Calculated properties

1. Al₂O₃(01-12) [R-3c] on HfO₂(001) [Pbca]: r²SCAN+rVV10 work of separation (WoS) 3.09 J/m2, shortest interatomic distance across the interface 1.77 Å, interfacial dipole shift -1.19 eV
2. GaN(0001)A [P6₃mc] on BN(0001) [P6₃/mmc]: r²SCAN+rVV10 work of separation (WoS) 0.597 J/m2, shortest interatomic distance across the interface 1.58 Å, interfacial dipole shift -0.465 eV
3. P63/mmc Sc2O2S(0001) on P42/nmc HfO2(101): r²SCAN+rVV10 with HSE06 band edges valence band offset (film relative to the substrate) 1.58 eV, conduction band offset (film relative to the substrate) -1.48 eV
4. Im-3m Mo(110) on Pnma NiGe(101), fit 3: r²SCAN+rVV10 work of separation (WoS) 4.09 J/m2, shortest interatomic distance across the interface 2.44 Å, ΔΦ (film relative to the substrate) 0.101 eV
5. Ge₃N₄(10-10) [P31c] on InP(110) [F-43m]: r²SCAN+rVV10 work of separation (WoS) 1.65 J/m2, shortest interatomic distance across the interface 1.72 Å, interfacial dipole shift -0.538 eV
6. TiPtGe(110) [F-43m]/CdSiAs₂(101) [I-42d] heterostructure: r²SCAN+rVV10 with HSE06 band edges valence band offset (film relative to the substrate) 0.370 eV, conduction band offset (film relative to the substrate) 0.420 eV
7. WSi₂(001) [I4/mmm] on NbAs₂(10-1) [C2/m], coincidence cell 3: r²SCAN+rVV10 work of separation (WoS) 2.09 J/m2, shortest interatomic distance across the interface 2.30 Å, ΔΦ (film relative to the substrate) -0.442 eV
8. Nb₃Te₄(10-10) [P6₃/m]/ScAlO₃(001) [Pnma] stack: r²SCAN+rVV10 with HSE06 band edges (remark: this method failed a lab check: a barrier's change between two metals on one substrate) electron injection barrier 1.92 eV, hole injection barrier 4.61 eV
9. Ag(111) [Fm-3m]/Cs₂PtC₂(10-10) [P-3m1] stack: r²SCAN+rVV10 with HSE06 band edges (remark: this method failed a lab check: a barrier's change between two metals on one substrate) electron injection barrier 1.47 eV, hole injection barrier 0.0401 eV
10. monolayer arsenene supported on graphite: r²SCAN+rVV10 with HSE06 band edges (remark: this method failed a lab check: a barrier's change between two contacts, against spectra) electron injection barrier 1.03 eV, hole injection barrier 1.07 eV
11. HfCuGe₂(113) surface (space group P4/nmm, no. 129): r2SCAN γ_surf 1.55 J/m2
12. Pd(111) on Ta2O5(110) (B-type pentoxide structure): r²SCAN+rVV10 interface distance d_int 2.02 Å
13. Nb(110) [Im-3m]/NbFeSb(110) [F-43m] stack: r²SCAN+rVV10 with HSE06 band edges (remark: this method failed a lab check: a barrier's change between two metals on one substrate) electron injection barrier 0.494 eV, hole injection barrier 0.762 eV
14. TiC(100) [Fm-3m]/CdSe(10-10) [P6₃mc] stack: r²SCAN+rVV10 with HSE06 band edges (remark: this method failed a lab check: a barrier's change between two metals on one substrate) electron injection barrier 0.109 eV, hole injection barrier 1.35 eV
15. SrO(100) [Fm-3m] on PrN(100) [Fm-3m]: r²SCAN+rVV10 work of separation (WoS) 1.68 J/m2, shortest interatomic distance across the interface 2.59 Å, interfacial dipole shift -1.20 eV
16. TiSe(10-10) [P6₃/mmc] on InSe(0001) [R3m]: r²SCAN+rVV10 shortest interatomic distance across the interface 3.38 Å, interfacial dipole shift -0.212 eV
17. TiW(111) [Fd-3m] [bcc (111)] on Nb₅N₆(0001) [P6₃/mcm]: r²SCAN+rVV10 work of separation (WoS) 4.81 J/m2, shortest interatomic distance across the interface 2.03 Å, ΔΦ (film relative to the substrate) -0.170 eV
18. GdScO₃(100) [Pnma] on NaCl(110) [Fm-3m]: r²SCAN+rVV10 work of separation (WoS) 0.943 J/m2, shortest interatomic distance across the interface 2.16 Å, interfacial dipole shift 0.914 eV
19. FePd(001) [P4/mmm] on Pd(100) [Fm-3m], coincidence cell 3: r²SCAN+rVV10 work of separation (WoS) 4.78 J/m2, shortest interatomic distance across the interface 2.38 Å, ΔΦ (film relative to the substrate) -0.759 eV
20. K₃As(10-10) [P6₃/mmc]/K₂PtCl₆(111) [Fm-3m] heterostructure: r²SCAN+rVV10 with HSE06 band edges valence band offset (film relative to the substrate) 2.15 eV, conduction band offset (film relative to the substrate) -0.0465 eV
21. CoGa(111) [Pm-3m] on NbSe₂(0001) [P6₃/mmc]: r²SCAN+rVV10 work of separation (WoS) 1.78 J/m2, shortest interatomic distance across the interface 2.19 Å, ΔΦ (film relative to the substrate) -1.26 eV
22. Cmcm YSi(010) on Pmn21 Cu2HgSiS4(010): r²SCAN+rVV10 (remark: this method failed a lab check: work of separation) work of separation (WoS) 1.48 J/m2
23. L12 Ni₃Si: r2SCAN shear modulus μ 117 GPa, E 303 GPa; vs observed: Young's modulus 139.3 GPa
24. KCl(110) [Fm-3m]/CuGaS₂(110) [I-42d] heterostructure: r²SCAN+rVV10 with HSE06 band edges valence band offset (film relative to the substrate) -3.20 eV, conduction band offset (film relative to the substrate) 1.21 eV